Calculated properties

formula, space group, system, theory, remark, result
ordered Sc₀.₁₂₅Al₀.₈₇₅N, Cm, "point defect O_N, ordered alloy, substitution at a 2a site surrounded by 3 aluminum and 1 scandium atoms on average 1.92 Å away, grown to best favour this substitution, with oxygen and nitrogen chemical potentials of -4.83 and -1.96 eV referenced to the pure elements", r2SCAN with HSE06 band edges, the host itself is unstable; the chemical potentials are unsure; not checked against measurements, formation energy E_f of the defect with charge +1 for a Fermi level at the top of the valence band -2.59 eV; formation energy E_f of the defect with charge -1 for a Fermi level at the top of the valence band 7.39 eV; formation energy E_f of the defect with charge -2 for a Fermi level at the top of the valence band 12.97 eV; E_form (EF at midgap) 0.08 eV
corundum-type Ga₂O₃, -, "point defect Ni_Ga, optimal growth conditions for doping, Ni at -1.69 eV and Ga at -3.53 eV on a chemical-potential scale where the pure elements are 0", r2SCAN with HSE06 band edges, a lower state may be missing; not checked against measurements, formation energy E_f of the defect with charge +3 for a Fermi level at the top of the valence band -0.70 eV
ZrO2, Pca21, "Mg on Zr's site, in the growth that favours it most, with chemical potentials relative to the elements of -4.85 eV for Mg and -8.99 eV for Zr", r2SCAN with HSE06 band edges, not checked against measurements, formation energy E_f of the defect with charge 0 for a Fermi level at the top of the valence band 3.03 eV; formation energy E_f of the defect with charge -1 for a Fermi level at the top of the valence band 4.47 eV; formation energy E_f of the defect with charge -2 for a Fermi level at the top of the valence band 5.60 eV; E_form (EF at midgap) 0.10 eV
cristobalite-like GeSe2, I-42d, "Ga on Ge's site, in the growth that favours it most, with chemical potentials relative to the elements of -1.74 eV for Ga and -0.9 eV for Ge", r2SCAN+rVV10 with HSE06 band edges, not checked against measurements, formation energy E_f of the defect with charge +1 for a Fermi level at the top of the valence band 0.81 eV; formation energy E_f of the defect with charge -1 for a Fermi level at the top of the valence band 1.27 eV; E_form (EF at midgap) 0.08 eV
cubic SrTiO3, Pm-3m, "Fe on Ti's site, in the growth that favours it most, with chemical potentials relative to the elements of -2.93 eV for Fe and -8.78 eV for Ti", r2SCAN with HSE06 band edges, not checked against measurements, formation energy E_f of the defect with charge +1 for a Fermi level at the top of the valence band -0.94 eV; formation energy E_f of the defect with charge 0 for a Fermi level at the top of the valence band 0.51 eV; formation energy E_f of the defect with charge -1 for a Fermi level at the top of the valence band 1.91 eV; formation energy E_f of the defect with charge -2 for a Fermi level at the top of the valence band 4.75 eV; E_form (EF at midgap) 0.25 eV
ordered Hf₀.₅Zr₀.₅O₂, P2₁, "point defect C_Zr, ordered phase of the alloy, optimal growth conditions for incorporation, chemical potentials of -1.89 eV (C) and -9.04 eV (Zr) relative to their elemental references", r2SCAN with HSE06 band edges + a polaron self-interaction correction, not checked against measurements, formation energy E_f of the defect with charge +1 for a Fermi level at the top of the valence band 1.12 eV
4H-SiC, P63mc, "Ta on Si's site, on the 2a site with 4 C neighbours at a mean 1.88 Å, in the growth that favours it most, with chemical potentials relative to the elements of -1.35 eV for Ta and -0.59 eV for Si", r2SCAN with HSE06 band edges, not checked against measurements, formation energy E_f of the defect with charge +1 for a Fermi level at the top of the valence band 1.47 eV; formation energy E_f of the defect with charge -1 for a Fermi level at the top of the valence band 7.33 eV; E_form (EF at midgap) 3.04 eV
ordered Ge₀.₂₅Si₀.₇₅, P-4m2, "point defect Au_Ge, ordered phase of the alloy, optimal growth conditions for incorporation, chemical potentials of -0.02 eV (Au) and 0 eV (Ge) relative to their elemental references", r2SCAN with HSE06 band edges, the defect may not keep this charge in a larger cell; not checked against measurements, formation energy E_f of the defect with charge -2 for a Fermi level at the top of the valence band 3.62 eV
ferroelectric orthorhombic HfO₂, -, "point defect Ta_Hf, optimal growth conditions for doping, Ta at -0.09 eV and Hf at -2.76 eV on a chemical-potential scale where the pure elements are 0", r2SCAN with HSE06 band edges, an unsure finite-size correction; not checked against measurements, formation energy E_f of the defect with charge -5 for a Fermi level at the top of the valence band 27.20 eV
wurtzite ZnO, -, "point defect Si_O, optimal growth conditions for doping, Si at -2.73 eV and O at -3.28 eV on a chemical-potential scale where the pure elements are 0", r2SCAN with HSE06 band edges, not checked against measurements, formation energy E_f of the defect with charge +2 for a Fermi level at the top of the valence band 1.08 eV
h-BN, -, "point defect Taᵢ, at the chemical-potential limit giving the lowest formation energy, Δμ(Ta) = -0.92 eV (elemental reference)", r2SCAN+rVV10 with HSE06 band edges, a lower state may be missing; an unsure finite-size correction; not checked against measurements, formation energy E_f of the defect with charge +3 for a Fermi level at the top of the valence band 2.18 eV; formation energy E_f of the defect with charge +2 for a Fermi level at the top of the valence band 1.82 eV
ferroelectric LiTaO₃, R3c, "point defect Clᵢ, at the chemical-potential limit giving the lowest formation energy, Δμ(Cl) = -1.2 eV (elemental reference)", r2SCAN with HSE06 band edges, a lower state may be missing; the guest may have taken a host atom's site; not checked against measurements, formation energy E_f of the defect with charge +3 for a Fermi level at the top of the valence band -1.03 eV; formation energy E_f of the defect with charge +2 for a Fermi level at the top of the valence band 0.85 eV; formation energy E_f of the defect with charge +1 for a Fermi level at the top of the valence band 2.77 eV
2H-WSe₂, -, "point defect Sr_W, using elemental reference phases for the atomic chemical potentials", hybrid DFT (HSE06), a hybrid suits this metal reservoir poorly; not checked against measurements, formation energy E_f of the defect with charge 0 for a Fermi level at the top of the valence band 3.26 eV; formation energy E_f of the defect with charge -2 for a Fermi level at the top of the valence band 4.57 eV
A-type La₂O₃, -, "point defect Ce_La, optimal growth conditions for doping, Ce at 0 eV and La at 0 eV on a chemical-potential scale where the pure elements are 0", r2SCAN with HSE06 band edges, not checked against measurements, formation energy E_f of the defect with charge +1 for a Fermi level at the top of the valence band -3.04 eV; formation energy E_f of the defect with charge 0 for a Fermi level at the top of the valence band 0.06 eV; E_form (EF at midgap) -0.40 eV
ordered Mg₀.₅Zn₀.₅O, Pmc2₁, "point defect As_Zn, ordered phase of the alloy, optimal growth conditions for incorporation, chemical potentials of 0 eV (As) and -0.97 eV (Zn) relative to their elemental references", r2SCAN with HSE06 band edges, the host itself is unstable; the chemical potentials are unsure; not checked against measurements, formation energy E_f of the defect with charge +1 for a Fermi level at the top of the valence band -0.67 eV; E_form (EF at midgap) 1.26 eV
CuAu-ordered Ga₀.₅Al₀.₅As, -, "point defect Tiᵢ, ordered phase of the alloy, optimal growth conditions for incorporation, Ti chemical potential -1.32 eV relative to its elemental reference", r2SCAN with HSE06 band edges, a lower state may be missing; not checked against measurements, formation energy E_f of the defect with charge +2 for a Fermi level at the top of the valence band 1.18 eV; formation energy E_f of the defect with charge +1 for a Fermi level at the top of the valence band 1.73 eV; E_form (EF at midgap) 2.66 eV
cassiterite (SnO₂), -, "point defect S_O, using elemental reference phases for the atomic chemical potentials", hybrid DFT (HSE06), an unsure finite-size correction; not checked against measurements, formation energy E_f of the defect with charge +6 for a Fermi level at the top of the valence band -3.23 eV
tungstenite (WS₂), P6₃/mmc, "point defect As_S, optimal growth conditions for doping, As at 0 eV and S at -1.23 eV on a chemical-potential scale where the pure elements are 0", r2SCAN+rVV10 with HSE06 band edges, not checked against measurements, formation energy E_f of the defect with charge -1 for a Fermi level at the top of the valence band 1.03 eV; E_form (EF at midgap) 0.24 eV
cubic Y2O3, Ia-3, "interstitial Au, with the pure elements as reservoirs", hybrid DFT (HSE06), a lower state may be missing; the guest may have taken a host atom's site; not checked against measurements, formation energy E_f of the defect with charge -1 for a Fermi level at the top of the valence band 8.82 eV
cubic In₂O₃, -, "point defect Ir_In, substitutional 8a site bonded to 6 O, mean bond length at the site 2.18 Å, chemical-potential limit that minimises the formation energy, μ_Ir − μ_Ir(elemental) = 0 eV, μ_In − μ_In(elemental) = -2.49 eV", r2SCAN with HSE06 band edges, a lower state may be missing; the defect may not keep this charge in a larger cell; an unsure finite-size correction; not checked against measurements, formation energy E_f of the defect with charge +4 for a Fermi level at the top of the valence band -3.03 eV
YAl₃N₄, Cm, "point defect W_Al, ordered alloy, 2a site coordinated by 4 N at an average distance of 1.96 Å, under the growth conditions most favorable for this defect, Δμ_W = 0 eV and Δμ_Al = -2.17 eV relative to the elemental phases", r2SCAN with HSE06 band edges, the host itself is unstable; the chemical potentials are unsure; not checked against measurements, formation energy E_f of the defect with charge +2 for a Fermi level at the top of the valence band -3.05 eV; formation energy E_f of the defect with charge +1 for a Fermi level at the top of the valence band -0.42 eV; formation energy E_f of the defect with charge -1 for a Fermi level at the top of the valence band 5.55 eV; formation energy E_f of the defect with charge -2 for a Fermi level at the top of the valence band 9.37 eV; E_form (EF at midgap) 0.66 eV
zinc blende Ge₀.₅Si₀.₅, -, "point defect Mn_Si, optimal growth conditions for doping, Mn at -0.83 eV and Si at 0 eV on a chemical-potential scale where the pure elements are 0", r2SCAN with HSE06 band edges, not converged with the cell's size; a lower state may be missing; not checked against measurements, formation energy E_f of the defect with charge +1 for a Fermi level at the top of the valence band 2.39 eV
3R-MoS2, R3m, "interstitial Si, in the growth that favours it most, with chemical potentials relative to the elements of -0.26 eV for Si", r2SCAN+rVV10 with HSE06 band edges, a lower state may be missing; an unsure finite-size correction; not checked against measurements, formation energy E_f of the defect with charge +3 for a Fermi level at the top of the valence band 2.59 eV
wurtzite AlN, P63mc, "Ir on Al's site, with the pure elements as reservoirs", hybrid DFT (HSE06), a hybrid suits this metal reservoir poorly; not checked against measurements, formation energy E_f of the defect with charge -2 for a Fermi level at the top of the valence band 14.98 eV; formation energy E_f of the defect with charge -3 for a Fermi level at the top of the valence band 20.03 eV; formation energy E_f of the defect with charge -4 for a Fermi level at the top of the valence band 25.52 eV